According to vdW-DF2, RuCaBa2O6 in #225 (remark: not the ground state) has a magnetization M of 0.20 μB per atom.
According to DFT-PBEsol, Sc2Ga4AlInO12 in C2 has a mixing energy relative to ScGa2AlO6 and ScGa2InO6 in the C2/c structure of 14.49 meV atom⁻¹.